Within RPBE//rev-vdW-DF2, the bond-breaking step that turns adsorbed C2H5 into adsorbed CH3CH plus hydrogen adatom on Co/Si-terminated CoSi2(110) is found to have an activation energy from the adsorbed reactant of 0.63 eV.
Within r2SCAN+rVV10//rev-vdW-DF2, the reaction RuCl(CO)3* → RuCl(CO)2* + CO* on Ru(0001) (remark: the same calculation in rev-vdW-DF2 missed its lab check; an earlier saddle may be higher) is found to have an activation energy from the adsorbed reactant of 0.64 eV.
Within r2SCAN+rVV10//rev-vdW-DF2, Mo(CH3)Cl3* → MoCl3* + CH3* on Mo(111) (remark: the same calculation in rev-vdW-DF2 missed its lab check; only an estimate, as no saddle converged; further bonds break past the saddle) is found to have an activation energy from the adsorbed reactant of 0.02 eV.
Within optB88-vdW//rev-vdW-DF2, Al(N(CH3)2)(ads) → Al(ads) + N(CH3)2(ads) on W(110) (remark: the same calculation in rev-vdW-DF2 missed its lab check) is found to have an activation energy from the adsorbed reactant of 0.54 eV.
the reaction cyclo[CH2CH2CH2CH2CH2]* → cyclo[CH2CH2CH2CH2CH]* + H* on Si-terminated C49-TiSi2(021) (axes a < c < b) was studied in RPBE//rev-vdW-DF2 (remark: the reactant is unbound in this method, so this means little), where its activation energy from the adsorbed reactant equals 1.65 eV.
Within RPBE//rev-vdW-DF2, RhH* dissociation to Rh* + H* at the Al/Rh-terminated RhAl(110) surface is found to have an activation energy from the adsorbed reactant of 0.14 eV.
Within r2SCAN+rVV10//rev-vdW-DF2, dissociation of adsorbed cyclo[CH2CH2CH2CH2CH2CH2CHCH] into cyclo[CH2CH2CH2CHCH2CH2CHCH]* and H* on Rh(111) (remark: the same calculation in rev-vdW-DF2 missed its lab check; the slab's lower magnetic state isn't used) is found to have an activation energy from the adsorbed reactant of 0.80 eV and a transition-state energy relative to the gas-phase reactant of -1.25 eV.
the bond-breaking step that turns adsorbed SiH2 into adsorbed SiH plus hydrogen adatom on Ni/Si-terminated NiSi(111) was studied in rev-vdW-DF2 (remark: this method missed its lab check; the saddle has no imaginary mode on a rigid slab; the surface itself rearranges), where its activation energy from the adsorbed reactant equals 0.30 eV.
Within RPBE//rev-vdW-DF2, the elementary step SiHCl3* → SiHCl2* + Cl* on the Si-terminated (210) surface of HfSi (cell with b < c < a) (remark: the barrier may be too low, as DFT didn't follow the whole path; it probably has a faster way to split) is found to have an activation energy from the adsorbed reactant of 0.07 eV and a transition-state energy relative to the gas-phase reactant of -0.45 eV.
Within rev-vdW-DF2, the reaction SiCl2OH* → SiClOH* + Cl* on Ru/Si-terminated CsCl-type RuSi(110) (remark: this method missed its lab check) is found to have an activation energy from the adsorbed reactant of 0.63 eV.
CHCHCH* → C2H2* + CH* over the Si-terminated (011) facet of IrSi (b < a < c) was studied in rev-vdW-DF2 (remark: this method missed its lab check), where its activation energy from the adsorbed reactant equals 1.81 eV.
Within r2SCAN+rVV10//rev-vdW-DF2, the bond scission of adsorbed Al(C2H5)F that gives AlF* and C2H5* on the Al-terminated (110) surface of Al3Ti (remark: the same calculation in rev-vdW-DF2 missed its lab check; the top lies below the separated reactants or products) is found to have an activation energy from the adsorbed reactant of 0.53 eV.